At the r²SCAN+rVV10 level, a (100)-cut slab of B1-MgO (Fm-3m) with 8 cationic layers and vacuum on both sides (2×2 cell, with 2 HF taken up on each face per 35 Å² cell) (remark: not checked against measurements) shows a surface excess stress parallel to the cell edge of length 5.92 Å (positive values indicate tension) of 2.54 N/m, a τ⊥ (surface stress normal to the 5.92 Å cell edge, tension positive) of 2.07 N/m and a shear surface stress along the 5.92 Å cell edge (absolute value) of 0.00 N/m.